Within PBEsol ΔSCF on r2SCAN+rVV10 geometries, a B atom (in BCl2; bonded to 2 Cl, and to O of the surface) of the adsorbed product of the step O-H* + BCl3 → O-BCl2* + HCl on hydroxylated α-cristobalite SiO2(101) (single silanols, 4.9 OH/nm²) (coverage 0.61 per nm²) (remark: not checked against measurements; the product may have lower forms) is found to have a B 1s binding energy shift relative to B bonded to 3 Cl in gas-phase BCl3 of -0.80 eV.

an isolated Mg⁰–Pb⁰ atom pair (lowest electronic state found, head-on collision, by centre-of-mass energy) was studied in scalar-relativistic r2SCAN (remark: not checked against measurements), where its classical turning point at 300 eV equals 0.812 Å, its classical turning point at 1000 eV equals 0.566 Å and its classical turning point at 3000 eV equals 0.3918 Å.

An O atom (bonded to 1 In, 1 Ga and 1 Zn; 1.86 Å from the defect) at interstitial H (charge -1; as a hydroxyl; nearest metals Ga at 2.3 Å, Zn at 2.5 Å, Zn at 2.5 Å, Zn at 2.5 Å and Ga at 2.6 Å) in non-crystalline In–Ga–Zn oxide with [In]:[Ga]:[Zn] = 4:2:3 was studied in LAK on r2SCAN geometries (remark: such values missed their lab check; a learned potential made the glass; it may ionize in a larger cell; metals trap two of the electrons, and in HSE06 such forms are almost never as stable as charge +1), where its ¹⁷O QCC (C_Q) equals -3.15 MHz.

Within PBE0-D3(BJ)//ωB97X-D3(BJ), the gas-phase dissociative electron attachment e⁻ + Ga(OSiH3) → Ga + SiH3O⁻ (remark: not checked against measurements) is found to have a thermodynamic energy threshold E_thr at 0 K of 1.81 eV.

Within r2SCAN on HSE06 geometries, the point defect C_i in diamond (carbon) (charge +1, spin 1/2, about D2 symmetry, nucleus: C with 4 C at 1.49 to 1.55 Å, 2.23 Å from the atom with the most spin, mean of 4 alike) is found to have an integrated spin magnetization in the atom's Voronoi volume of 0.032 electrons.

Within RPBE on r2SCAN+rVV10 geometries, one Sb atom on free-standing monolayer h-BN with a four-atom hole (one N and its three neighbours) whose 6 rim atoms are replaced by O (remark: the same calculation in r2SCAN+rVV10 missed its lab check) is found to have a binding energy at the most stable site, relative to the free atom (positive = bound) of -0.12 eV, an energy at the penetration transition state, referenced to the free atom of 2.96 eV, a ΔE at the most stable site, relative to an adatom on the defect-free sheet of 0.01 eV and an energy of the penetration transition state referenced to the adatom on the pristine sheet of 2.84 eV.

H abstraction from N2H4* to give NH2NH* and H* on Mo(110) bearing 1.1 PhEt per nm² (1.75 nm² cell, PhEt: ethylbenzene) was studied in RPBE//rev-vdW-DF2 (remark: any barrier to entering the layer is left out), where its ETS − E(gas-phase reactant) equals -0.10 eV.

Within hybrid DFT (HSE06), the point defect Mg_Zr in triclinic HZO in #2 (an ordered alloy) is found to have a closest magnesium–oxygen distance, charge state -2 of 2.03 Å and a Δr(Mg) from the lattice site, q = -2 of 0.09 Å.